DFT results

When TaTi₃CN (Cm) is calculated with DFT (r2SCAN), the mean distance d_avg of the 3 nearest atoms from the Ti site is 2.095 Å.